DFT results

the gas-phase reaction Ni(CH2CHCH2)2 → Ni + CH2CHCH2CH2CHCH2 by transition-state theory on PBE0-D3(BJ) with Lindemann falloff (remark: the same calculation in ωB97M-V missed its lab check on main-group rates; the saddle lies below the separated products; a ground state's spin is unsure; the products need a change of spin) => log10 of an upper bound on the rate constant in s⁻¹ (300 °C, in 100 Pa of N2) -6.0
gas-phase reaction Al(CH3CH(CH3)O)Cl2 → Al(CH3CH(CH3)O)Cl + Cl by a collision-limit estimate on ωB97M-V//PBE0-D3(BJ) with Lindemann falloff (remark: not checked against measurements) => log10 of an upper bound on the rate constant in s⁻¹ (300 °C, in 100 Pa of N2) -28.3
gas-phase reaction Sc(Me-amd)Cp2 → Sc(CH3)Cp2 + CH3NCNCH3, Me-amd: N,N'-dimethylacetamidinate by transition-state theory on r²SCAN-D4//PBE0-D3(BJ) with Lindemann falloff (remark: the same calculation in ωB97M-V missed its lab check on main-group rates; the saddle lies below the separated products; a bond opens before this saddle, over an unknown barrier) => log10 of an upper bound on the rate constant in s⁻¹ (300 °C, in 100 Pa of N2) -7.8
gas-phase reaction MoI4 → MoI3 + I by a collision-limit estimate on CCSD(T)//PBE0-D3(BJ) with Lindemann falloff (remark: not checked against measurements) => log10 of an upper bound on the rate constant in s⁻¹ (300 °C, in 100 Pa of N2) -4.8
gas-phase reaction SiI2(CH3)2 → SiI2CH3 + CH3 by a collision-limit estimate on r²SCAN-D4//PBE0-D3(BJ) with Lindemann falloff (remark: not checked against measurements) => log10 of an upper bound on the rate constant in s⁻¹ (300 °C, in 100 Pa of N2) -11.8
gas-phase reaction cyclo[C(CH2CH3)(SiCl3)CHCHCHCH] → EtCp + SiCl3 by a collision-limit estimate on CCSD(T)//PBE0-D3(BJ) with Lindemann falloff (remark: not checked against measurements) => log10 of an upper bound on the rate constant in s⁻¹ (300 °C, in 100 Pa of N2) -7.7
gas-phase reaction AlH2Cp → AlH + CpH by transition-state theory on ωB97M-V//PBE0-D3(BJ) with Lindemann falloff (remark: this method missed its lab check on main-group rates; a bond opens before this saddle, over an unknown barrier) => log10 of an upper bound on the rate constant in s⁻¹ (300 °C, in 100 Pa of N2) -7.1
gas-phase reaction CH3CH(CH3)CHC(CH3)CH3 → CH3C(CH3)CHC(CH3)CH3 + H by a collision-limit estimate on PBE0-D3(BJ) with Lindemann falloff (remark: not checked against measurements) => log10 of an upper bound on the rate constant in s⁻¹ (300 °C, in 100 Pa of N2) -13.2
gas-phase reaction Al(hfac)I2 → Al(hfac)I + I, hfac: hexafluoroacetylacetonate by a collision-limit estimate on CCSD(T)//PBE0-D3(BJ) with Lindemann falloff (remark: not checked against measurements) => log10 of an upper bound on the rate constant in s⁻¹ (300 °C, in 100 Pa of N2) -8.3
gas-phase reaction MoH2Cp2 → MoHCp2 + H by a collision-limit estimate on PBE0-D3(BJ) with Lindemann falloff (remark: not checked against measurements) => log10 of an upper bound on the rate constant in s⁻¹ (300 °C, in 100 Pa of N2) -7.4
gas-phase reaction SiH3OCH(CH2N(CH3)2)(CH3) → CH3N(CH2)CH3 + SiH3OCHCH3 by a collision-limit estimate on ωB97M-V//PBE0-D3(BJ) with Lindemann falloff (remark: not checked against measurements) => log10 of an upper bound on the rate constant in s⁻¹ (300 °C, in 100 Pa of N2) -8.6
gas-phase reaction AlH2(dmap) → AlH(dmap) + H, dmap: 1-dimethylamino-2-propoxide by a collision-limit estimate on CCSD(T)//PBE0-D3(BJ) with Lindemann falloff (remark: not checked against measurements) => log10 of an upper bound on the rate constant in s⁻¹ (300 °C, in 100 Pa of N2) -17.1